TiO2 (anatase, 8 f.u. cell, 5 Zr in place of Ti), one quasi-random cell, stress-free; r²SCAN+rVV10 (remark: this method missed its lab check; these methods wrongly put other TiO2 phases below rutile); total energy referenced to the rutile polymorph -1.3 meV per formula unit
the aqueous conversion of [Co(NH3)(OH)(H2O)4]²⁺ (octahedral, singlet) to [Co(NH3)(OH)(H2O)4]²⁺ (octahedral, quintet); ωB97M-V/SMD//B3LYP-D4 with no outer waters (remark: not checked against measurements); standard Gibbs free energy change at 25 °C 29.2 kJ/mol